At the r2SCAN+rVV10 level, the reaction Ga* + NH3(g) → Ga(NH3)* at a top Ga atom (originally bonded to 3 F and 2 O) on fluorine-passivated β-Ga2O3(010) with 11.6 fluorine atoms per nm² (1.37 nm² cell) (remark: not checked against measurements; the surface is metastable, as it has a lower form) shows a ligand-uptake reaction energy of -2.20 eV.
At the HSE06-D3(BJ)//r2SCAN+rVV10 level, the reaction ScCl2* + F* + SiCl4(g) → ScCl3* + SiFCl3(g) at a top Sc atom (originally bonded to 5 F) on ScF3(100) at its fivefold site (1.62 nm² cell) (remark: not checked against measurements; a state may be metastable) shows a ligand-uptake reaction energy of -0.11 eV.
According to ωB97M-V//r2SCAN+rVV10, the reaction Al(CH3)2* + F* + Al(CH3)3(g) → Al(CH3)3* + AlF(CH3)2(g) at a top Al atom (originally bonded to 5 F) on α-AlF3(01-12), five-coordinated site (1.92 nm² cell) (remark: not checked against measurements; a state may be metastable; includes a rearrangement of the surface) has a ligand-uptake reaction energy of 0.90 eV.
At the ωB97M-V//r2SCAN+rVV10 level, the reaction Zr* + THF(g) → Zr(THF)* at a top Zr atom (originally bonded to 6 F) on beta-ZrF4 (100) (1.54 nm² cell) (remark: not checked against measurements) shows a ligand-uptake reaction energy of -1.68 eV.